- TiSi2O6 (C2): rigid-ion Morse (force field) average volume per atom 14.4 Å3/atom
- Al$_2$GaInP$_4$ (No. 115): MACE-MPA-0+D3(BJ) (machine-learned potential) polycrystalline shear modulus in the Voigt-Reuss-Hill approximation 40.07 GPa, Hill-averaged Young's modulus 104.7 GPa, C11 156.2 GPa, C12 41.08 GPa, C13 73.69 GPa, C33 122.6 GPa
- NiCoSi$_4$ (No. 166), (0001) in-plane biaxial strain of +2%: PW91 average DOS within approximately ±0.2 eV of the Fermi level 0.199 states/eV per atom
- arsenious sulfide (As$_2$S$_3$) (No. 2), uniaxial strain ∥ [100]: -0.75%: LDA electron effective mass m* 0.56 m0